Simulation summary

[DFT-r2SCAN] Al2SiS (I-42d), Ni substituting for Al, 1 in 32: cell parameter a = 5.530 Å, c lattice constant = 11.20 Å, avg. dopant–NN distance (4 neighbors) = 2.288 Å, per-atom volume change ΔV/V_0 = -1.099 %
[r²SCAN+rVV10] TiSnPtS6 (#146), 2D sheet, 1-layer: average electron effective mass = 0.97 m_e
[DFT-PBEsol] Mg2ZrRh(110) surface (#99), 4.6 Å thick film: density of states within about 0.2 eV of the Fermi energy = 0.821 states/eV per atom
[DFT-HSE06] La2GeS5(100) surface (#55), 7.7 Å thick film: ionization potential (IP) = 6.70 eV
[rMS-RPBEl] Ti6Co7Al16 (#225), Mn_Co (site 1 of 2), 1-in-7 replacement: density of states within about 0.4 eV of the Fermi energy = 0.699 states/eV per atom, degree of spin polarisation around E_F = -21.29 %, total spin moment per cell = 4.641 Bohr magnetons, maximum atom-resolved spin moment = 1.639 Bohr magnetons
[PBE0] In2Ga2S5Se (#5): theoretical largest eigenvalue gap in the neighborhood of the Fermi level = 1.542 eV, theoretical gap between the highest occupied and lowest unoccupied levels = 1.542 eV
[HSEsol] Mg2HgZnS4(11-20) surface (#156), 9.9 Å thick film: theoretical lowest direct bandgap = 2.699 eV
[DFT-PBEsol] ScNi2Ge2 (#139), Y_Sc, 1-in-5 replacement: density of states within about 0.4 eV of the Fermi energy = 0.706 states/eV per atom
[WC] La6SbTe3S2 (#12): density of states within about 0.4 eV of the Fermi energy = 0.538 states/eV per atom
[DFT-PBEsol] Nb2Fe (#139): formation energy = 0.00 eV atom⁻¹
[DFT-HSE06] Pb4Zn3SnSe4Te4 (#12): theoretical band gap E_g = 0.00 eV
[MS0] Ca3Mg4Ge4 (#12), neutral Va_Ca (13-fold site), pure-element reservoirs, 33-atom supercell (remark: doubtful: it includes the strain energy of another functional's geometry): formation energy = 1.91 eV
[HISS] Au2SiTe4 (I-42m), (101) surface, 5.2 Å film: density of states within about 0.2 eV of the Fermi energy = 0.482 states/eV per atom
[MS-B86bl] AgInSn2(110) surface (#123), 9.3 Å thick film: theoretical band gap E_g = 0.00 eV
[DFT-r2SCAN] MgTi (#129): cell parameter a = 2.882 Å, c lattice constant = 9.368 Å
[SCAN+rVV10] LaZnC (#12): density of states within about 0.4 eV of the Fermi energy = 0.650 states/eV per atom